- wurtzite GaN (P63mc), Ca on Ga's site next to Ge on Ga's site, charge 0: DFT-r2SCAN Bader charge of N (one atom 1.3 Å from the defect's centre) -1.67 e, Bader charge of N (one atom 2.0 Å from the defect's centre) -1.61 e, Bader charge of N (mean over 2 atoms 2.8 Å from the defect's centre) -1.67 e, Bader charge of Ga (one atom 2.8 Å from the defect's centre) 1.61 e, Bader charge of N (mean over 2 atoms 3.1 Å from the defect's centre) -1.61 e, Bader charge of Ga (one atom 3.5 Å from the defect's centre) 1.61 e
- bare β-Si3N4(0001), N atom (bonded to 2 C and Sn; N-C 1.44 Å, N-Sn 2.04 Å) of intact adsorbed Sn(NMe2)4, coverage 0.67 per nm²: r²SCAN on r²SCAN+rVV10 geometries (remark: the surface is metastable, as it has a lower form) Bader charge of N (ground state) -1.31 e, Bader charge of N (with the core hole, counting its charge) -1.20 e, adsorbate's gain of Bader electrons with the core hole (which overstates the charge transfer) 0.21